First-principles data

compound	space group	system	method	thermopower S with 1e+18 carriers/cm³ at 900 K [μV/K]	thermopower S with 1e+19 carriers/cm³ at 900 K [μV/K]	thermopower S with 1e+20 carriers/cm³ at 900 K [μV/K]	thermopower S with 1e+21 carriers/cm³ at 900 K [μV/K]
trigonal FeMg₂BaH₈	P-3m1	conduction-band electrons	HSE06 + spin-orbit coupling	-702	-504	-308	-128
Ba(N3)2	P21/m	electrons	r2SCAN + spin-orbit coupling	-685	-487	-291	-121